First-principles data

Task: estimate the r2SCAN result for Ge1 Ir1 Mg1 in Pnma.
Answer: shear modulus 49.9 GPa, Young modulus 134 GPa, Poisson coefficient 0.34, mass density 9.80 g cm⁻³, K 141 GPa and universal elastic anisotropy index 0.68

Q: What does r2SCAN+rVV10 give for CaGa4Se7 in Pmn21?
A: The shear modulus is 14.9 GPa, the Young modulus is 37.0 GPa, the Poisson coefficient is 0.24, the mass density is 4.55 g cm⁻³, the K is 23.7 GPa and the universal elastic anisotropy index is 0.71.

Q: What does r2SCAN give for Ni2 Pd2 Sb4 Zr3 in Pm?
A: The shear modulus is 41.2 GPa, the Young modulus is 110 GPa, the Poisson coefficient is 0.34, the mass density is 8.22 g cm⁻³, the K is 111 GPa and the universal elastic anisotropy index is 0.35.

Q: What does r2SCAN give for Al6 Rh1 Si2 in P-62m?
A: The shear modulus is 68.4 GPa, the Young modulus is 169 GPa, the Poisson coefficient is 0.24, the mass density is 3.75 g cm⁻³, the K is 106 GPa and the universal elastic anisotropy index is 0.08.

Task: estimate the r2SCAN result for Fe1 Ga1 Nb4 in P4/mcc.
Answer: shear modulus 94.0 GPa, Young modulus 239 GPa, Poisson coefficient 0.27, mass density 8.29 g cm⁻³, K 174 GPa and universal elastic anisotropy index 0.05

Q: What does r2SCAN give for Mn1 Mo1 Rh2 in I4/mmm?
A: The shear modulus is 104 GPa, the Young modulus is 270 GPa, the Poisson coefficient is 0.29, the mass density is 10.5 g cm⁻³, the K is 217 GPa and the universal elastic anisotropy index is 0.94.

Q: What does r2SCAN+rVV10 give for ordered Ba3As0.5P1.5 in R3?
A: The shear modulus is 9.1 GPa, the Young modulus is 24.8 GPa, the Poisson coefficient is 0.36, the mass density is 3.98 g cm⁻³, the K is 28.5 GPa and the universal elastic anisotropy index is 0.16.

Task: estimate the r2SCAN result for In1 Ta3 V8 in P3m1.
Answer: shear modulus 57.7 GPa, Young modulus 157 GPa, Poisson coefficient 0.36, mass density 9.75 g cm⁻³, K 185 GPa and universal elastic anisotropy index 0.05

Q: What does r2SCAN give for Pd1 Th2 in I4/mcm?
A: The shear modulus is 20.3 GPa, the Young modulus is 56.5 GPa, the Poisson coefficient is 0.39, the mass density is 11.9 g cm⁻³, the K is 84.3 GPa and the universal elastic anisotropy index is 1.6.

Task: estimate the r2SCAN result for Rh1 Sm1 in Pm-3m.
Answer: shear modulus 23.6 GPa, Young modulus 66.1 GPa, Poisson coefficient 0.40, mass density 10 g cm⁻³, K 110 GPa and universal elastic anisotropy index 0.14

Q: What does r2SCAN+rVV10 give for Ga2 La2 Se1 in R-3m?
A: The shear modulus is 50.7 GPa, the Young modulus is 123 GPa, the Poisson coefficient is 0.21, the mass density is 6.44 g cm⁻³, the K is 70.4 GPa and the universal elastic anisotropy index is 0.86.

Task: estimate the r2SCAN result for La3Pd2Zn2Si4 in Immm.
Answer: shear modulus 45.2 GPa, Young modulus 117 GPa, Poisson coefficient 0.30, mass density 6.39 g cm⁻³, K 94.7 GPa and universal elastic anisotropy index 0.07

Task: estimate the r2SCAN+U result for Ni5 O15 Sr6 in R32.
Answer: shear modulus 56.4 GPa, Young modulus 146 GPa, Poisson coefficient 0.29, mass density 5.46 g cm⁻³, K 115 GPa and universal elastic anisotropy index 0.66

Q: What does r2SCAN give for Al1 B2 Ta5 in I4/mcm?
A: The shear modulus is 155 GPa, the Young modulus is 380 GPa, the Poisson coefficient is 0.22, the mass density is 13.7 g cm⁻³, the K is 229 GPa and the universal elastic anisotropy index is 0.04.

Q: What does r2SCAN give for Ca2 Ge3 In1 Pt4 in P-4m2?
A: The shear modulus is 18.4 GPa, the Young modulus is 52.3 GPa, the Poisson coefficient is 0.42, the mass density is 10.2 g cm⁻³, the K is 108 GPa and the universal elastic anisotropy index is 6.2.

Task: estimate the r2SCAN result for Mo1 Ni4 Pt4 in I4/mmm.
Answer: shear modulus 91.9 GPa, Young modulus 244 GPa, Poisson coefficient 0.33, mass density 15.3 g cm⁻³, K 235 GPa and universal elastic anisotropy index 0.41